Calculated properties

Er on B's site in Al7BN8 [Cm] (an ordered alloy) was studied in r²SCAN, where its distance from the Er atom to its nearest neighbour, N (charge +1) equals 2.15 Å, its displacement of the Er atom from the lattice site (charge +1) equals 0.13 Å, its distance from the Er atom to its nearest neighbour, N (charge 0) equals 2.15 Å and its displacement of the Er atom from the lattice site (charge 0) equals 0.19 Å.